compound  space group  case  method  computed E_g,surf [eV]
CuZn2IrO6 (copper zinc iridium oxide)  P21/c  (001) facet, top layer Zn, then O  r2SCAN  0.19